Calculated properties

polar orthorhombic (Pca21) ZrO2 with Sc on 6.25% of the cation sites and compensating vacancies on 1.56% of the O sites, (111) film at +3% biaxial strain, one quasi-random Zr30Sc2O63 cell, lowest unconstrained path found for polarization reversal in 32 formula units | DFT (LDA) (remark: not checked against measurements; the polar phase is strongly distorted; its saddle is one of uniform reversal) | switching barrier 12.0 meV per formula unit
polar Pca2₁ Hf0.5Zr0.5O2 containing Y on 6.25% of cation sites together with compensating O-site vacancies on 1.56% of O sites, film orientation (111), biaxial strain +1%, one Hf15Zr15Y2O63 SQS, switching path: uniform, via Pbcm, oxygen through the cation planes | DFT (LDA) (remark: not checked against measurements) | switching barrier 155.4 meV per formula unit | energy of the reversed state relative to the start, with the dopants left in place -0.2 meV per formula unit | spontaneous polarization (half the charge switched along c) 67.5 μC/cm²
polar Pca2₁ Hf0.5Zr0.5O2 containing Ga on 6.25% of cation sites together with compensating O-site vacancies on 1.56% of O sites, film orientation (001), biaxial strain -3%, one Hf15Zr15Ga2O63 SQS, switching path: uniform, via Pbcm, oxygen through the cation planes | DFT (PBEsol) (remark: not checked against measurements) | switching barrier 100.7 meV per formula unit | energy of the reversed state relative to the start, with the dopants left in place 8.9 meV per formula unit | spontaneous polarization (half the charge switched along c) 68.9 μC/cm²
polar orthorhombic (Pca21) HfO2 with Sr on 6.25% of the cation sites and compensating vacancies on 3.12% of the O sites, with the dopants filling adjacent cation planes in turn, normal to the polar phase's b axis, stress-free, Hf30Sr2O62 cell, lowest unconstrained path found for polarization reversal in 32 formula units | DFT (PBEsol) (remark: not checked against measurements; may be too low) | switching barrier 41.0 meV per formula unit
wurtzite AlN with Ca on 12.5% of the cation sites and Ti on 12.5% of the cation sites, stress-free, one quasi-random Al36Ca6Ti6N48 cell, uniform polarization reversal through the layered hexagonal structure | DFT (PBEsol) (remark: not checked against measurements) | switching barrier 129.3 meV per formula unit | energy of the reversed state relative to the start, with the dopants left in place -4.6 meV per formula unit | spontaneous polarization (half the charge switched along c) 121.3 μC/cm²
wurtzite AlN co-doped with Mg (25% of cation sites) and Ta (12.5% of cation sites), -1% biaxially strained (0001) film, disorder represented by a single Al30Mg12Ta6N48 SQS, concerted polarization flip through the flat-layered hexagonal structure | DFT (r2SCAN) (remark: not checked against measurements) | switching barrier 304.5 meV per formula unit | energy of the reversed state relative to the start, with the dopants left in place -0.5 meV per formula unit | spontaneous polarization (half the charge switched along c) 127.7 μC/cm²
wurtzite AlN with Zn on 16.7% of the cation sites and V on 8.33% of the cation sites, stress-free, one quasi-random Al36Zn8V4N48 cell, uniform polarization reversal through the layered hexagonal structure | HSE06 on r²SCAN+rVV10 geometries (remark: not checked against measurements; a structure has almost no gap, so the k-mesh may be too coarse) | switching barrier 234.4 meV per formula unit
wurtzite AlN with Mg on 12.5% of the cation sites and Mo on 4.17% of the cation sites, stress-free, one quasi-random Al40Mg6Mo2N48 cell, uniform polarization reversal through the layered hexagonal structure | DFT (PBEsol) (remark: not checked against measurements) | switching barrier 109.7 meV per formula unit | energy of the reversed state relative to the start, with the dopants left in place 2.9 meV per formula unit | spontaneous polarization (half the charge switched along c) 125.0 μC/cm²
wurtzite AlN with Mg on 8.33% of the cation sites and Ti on 8.33% of the cation sites, (0001) film at -3% biaxial strain, one quasi-random Al40Mg4Ti4N48 cell, lowest unconstrained path found for polarization reversal in 48 formula units | DFT (PBEsol) (remark: not checked against measurements) | switching barrier 89.2 meV per formula unit
In/Ta co-substituted Pca2₁ Hf0.5Zr0.5O2 (In on 3.12% of cation sites, Ta on 3.12% of cation sites), σ = 0, Hf15Zr15InTaO64 SQS (one configuration), homogeneous P reversal through Pbcm, O anions traversing the metal planes | DFT (LDA) (remark: not checked against measurements) | switching barrier 146.6 meV per formula unit | energy of the reversed state relative to the start, with the dopants left in place 0.1 meV per formula unit | spontaneous polarization (half the charge switched along c) 67.0 μC/cm²
wurtzite AlN with 16.7% Yb on the cation sublattice, zero external stress, single Al40Yb8N48 SQS cell, lowest-lying free (unconstrained) switching path found, 48-f.u. cell | r²SCAN+rVV10 (remark: not checked against measurements) | switching barrier 74.6 meV per formula unit
Pca2₁ Hf0.5Zr0.5O2 with 6.25% Si on the cation sites, uniform switching with polar-spacer interchange, (001) film, ε_biax = -2%, one quasirandom Hf15Zr15Si2O64 cell | r²SCAN+rVV10 (remark: not checked against measurements) | switching barrier 26.5 meV per formula unit | energy of the reversed state relative to the start, with the dopants left in place -9.1 meV per formula unit | spontaneous polarization (half the charge switched along c) 48.1 μC/cm²
polar orthorhombic (Pca21) ZrO2 with Ti on 12.5% of the cation sites, stress-free, one quasi-random Zr28Ti4O64 cell, uniform polarization reversal with the polar and spacer layers swapping roles | HSE06 on r²SCAN+rVV10 geometries (remark: not checked against measurements; the band's highest image may be no saddle; may be too low, as this method's own top may lie elsewhere; another path to the same state is lower) | switching barrier 1.2 meV per formula unit
cation-deficient wurtzite AlN with 2.08% of cation sites vacant to compensate Si on 6.25% of cation sites, σ = 0, Al44Si3N48 SQS (one configuration), homogeneous P reversal, wurtzite → h-BN-like → inverted wurtzite | DFT (LDA) (remark: not checked against measurements) | switching barrier 184.9 meV per formula unit | energy of the reversed state relative to the start, with the dopants left in place -0.2 meV per formula unit | spontaneous polarization (half the charge switched along c) 137.7 μC/cm²
polar Pca2₁ Hf0.5Zr0.5O2 containing Gd on 6.25% of cation sites together with compensating O-site vacancies on 1.56% of O sites, biaxially strained (-1%) (111) film, single Hf15Zr15Gd2O63 SQS, coherent polarization reversal through the tetragonal structure | HSE06 on r²SCAN+rVV10 geometries (remark: not checked against measurements; the tetragonal structure is distorted) | switching barrier 48.4 meV per formula unit
wurtzite Al0.75Sc0.25N with 16.7% Y on the cation sublattice, 0% biaxially strained (0001) film, disorder represented by a single Al28Sc12Y8N48 SQS, concerted polarization flip through the flat-layered hexagonal structure | DFT (r2SCAN) (remark: not checked against measurements) | switching barrier 246.4 meV per formula unit | energy of the reversed state relative to the start, with the dopants left in place -2.1 meV per formula unit
Pca2_1 Hf0.5Zr0.5O2:(Ga,Sc) with 6.25% Ga and 6.25% Sc on the cation sublattice and 3.12% charge-compensating V_O on the O sublattice, σ = 0, Hf14Zr14Ga2Sc2O62 SQS (one configuration), homogeneous P reversal through Pbcm, O anions traversing the metal planes | DFT (r2SCAN) (remark: not checked against measurements; a more distorted form of the stress-free polar phase is lower; includes an atom's hop to another site) | switching barrier 146.1 meV per formula unit | energy of the reversed state relative to the start, with the dopants left in place 9.5 meV per formula unit | spontaneous polarization (half the charge switched along c) 74.8 μC/cm²
wurtzite Al0.75Sc0.25N with Ga on 8.33% of the cation sites, (0001) film at +3% biaxial strain, one quasi-random Al32Sc12Ga4N48 cell, uniform polarization reversal through the layered hexagonal structure | DFT (LDA) (remark: not checked against measurements) | switching barrier 88.1 meV per formula unit | energy of the reversed state relative to the start, with the dopants left in place 3.7 meV per formula unit
polar Pca2₁ Hf0.5Zr0.5O2 containing La on 6.25% of cation sites together with compensating O-site vacancies on 1.56% of O sites, biaxially strained (0%) (111) film, single Hf15Zr15La2O63 SQS, coherent polarization reversal through the tetragonal structure | HSE06 on r²SCAN+rVV10 geometries (remark: not checked against measurements; the tetragonal structure is distorted) | switching barrier 53.6 meV per formula unit
polar Pca2₁ HfO2 containing Ca on 3.12% of cation sites together with compensating O-site vacancies on 1.56% of O sites, biaxially strained (+1%) (111) film, single Hf31CaO63 SQS, coherent polarization reversal through the tetragonal structure | DFT (PBEsol) (remark: not checked against measurements; the tetragonal structure is no minimum here, so the path may pass by others) | switching barrier 56.8 meV per formula unit | energy of the reversed state relative to the start, with the dopants left in place 12.4 meV per formula unit | spontaneous polarization (half the charge switched along c) 47.8 μC/cm²
wurtzite GaN with Sc on 33.3% of the cation sites, (0001) film at -3% biaxial strain, one quasi-random Ga32Sc16N48 cell, uniform polarization reversal through the layered hexagonal structure | DFT (PBEsol) (remark: not checked against measurements) | switching barrier 484.5 meV per formula unit | energy of the reversed state relative to the start, with the dopants left in place 0.8 meV per formula unit
wurtzite-phase ZnO, (0001)-oriented film at -1% biaxial strain, lowest unconstrained polarization-switching path found for 48 formula units | r²SCAN+rVV10 (remark: not checked against measurements) | switching barrier 75.1 meV per formula unit
wurtzite GaN with 41.7% Sc on the cation sublattice, -1% biaxially strained (0001) film, disorder represented by a single Ga28Sc20N48 SQS, concerted polarization flip through the flat-layered hexagonal structure | DFT (PBEsol) (remark: not checked against measurements) | switching barrier 300.7 meV per formula unit | energy of the reversed state relative to the start, with the dopants left in place -1.3 meV per formula unit
cation-deficient wurtzite Al0.75Sc0.25N with 4.17% of cation sites vacant to compensate Zr on 12.5% of cation sites, σ = 0, Al28Sc12Zr6N48 SQS (one configuration), homogeneous P reversal, wurtzite → h-BN-like → inverted wurtzite | r²SCAN+rVV10 (remark: not checked against measurements) | switching barrier 77.8 meV per formula unit | energy of the reversed state relative to the start, with the dopants left in place 30.4 meV per formula unit | spontaneous polarization (half the charge switched along c) 90.4 μC/cm²
wurtzite AlN with Mg on 8.33% of the cation sites and Hf on 8.33% of the cation sites, stress-free, one quasi-random Al40Mg4Hf4N48 cell, uniform polarization reversal through the layered hexagonal structure | DFT (PBEsol) (remark: not checked against measurements) | switching barrier 121.7 meV per formula unit | energy of the reversed state relative to the start, with the dopants left in place 4.3 meV per formula unit | spontaneous polarization (half the charge switched along c) 122.9 μC/cm²
Pca21-phase HfO2 in which Zr fills adjacent cation planes normal to a in turn, on 75% of the cation sites, tetragonal-phase-mediated homogeneous ferroelectric switching, Zr24Hf8O64 supercell, zero external stress | HSE06 on r²SCAN+rVV10 geometries (remark: not checked against measurements) | switching barrier 49.4 meV per formula unit
wurtzite AlN co-doped with Mg (4.17% of cation sites) and Hf (4.17% of cation sites), zero external stress, single Al44Mg2Hf2N48 SQS cell, lowest-lying free (unconstrained) switching path found, 48-f.u. cell | HSE06 on r²SCAN+rVV10 geometries (remark: not checked against measurements) | switching barrier 83.9 meV per formula unit
Gd/Nb co-substituted Pca2₁ HfO2 (Gd on 3.12% of cation sites, Nb on 3.12% of cation sites), zero stress, single Hf30GdNbO64 SQS cell, homogeneous polarization switching with polar and spacer layers interchanged | DFT (r2SCAN) (remark: not checked against measurements; another path to the same state is lower) | switching barrier 58.3 meV per formula unit
wurtzite AlN with 25% Sc on the cation sublattice, (0001) film, εxx = εyy = -2%, single SQS cell (Al36Sc12N48), lowest unconstrained switching pathway found, 48 f.u. switched | DFT (LDA) (remark: not checked against measurements) | switching barrier 87.2 meV per formula unit
Pca2_1 Hf0.5Zr0.5O2:(Al,Ga) with 3.12% Al and 3.12% Ga on the cation sublattice and 1.56% charge-compensating V_O on the O sublattice, cell relaxed to zero stress, single Hf15Zr15AlGaO63 SQS, all units switched together via the tetragonal structure | DFT (LDA) (remark: not checked against measurements; the tetragonal structure is distorted) | switching barrier 46.1 meV per formula unit | energy of the reversed state relative to the start, with the dopants left in place 36.6 meV per formula unit | spontaneous polarization (half the charge switched along c) 47.9 μC/cm²
polar orthorhombic (Pca21) Hf0.5Zr0.5O2 with Ca on 3.12% of the cation sites and compensating vacancies on 1.56% of the O sites, (111) film at +2% biaxial strain, one quasi-random Zr16Hf15CaO63 cell, uniform polarization reversal through the tetragonal structure | DFT (PBEsol) (remark: not checked against measurements; the tetragonal structure is no minimum here, so the path may pass by others) | switching barrier 30.2 meV per formula unit | energy of the reversed state relative to the start, with the dopants left in place 7.8 meV per formula unit | spontaneous polarization (half the charge switched along c) 44.2 μC/cm²
wurtzite Al0.75Sc0.25N with 12.5% Lu on the cation sublattice, σ = 0, Al30Sc12Lu6N48 SQS (one configuration), homogeneous P reversal, wurtzite → h-BN-like → inverted wurtzite | r²SCAN+rVV10 (remark: not checked against measurements) | switching barrier 97.7 meV per formula unit | energy of the reversed state relative to the start, with the dopants left in place 7.9 meV per formula unit | spontaneous polarization (half the charge switched along c) 104.2 μC/cm²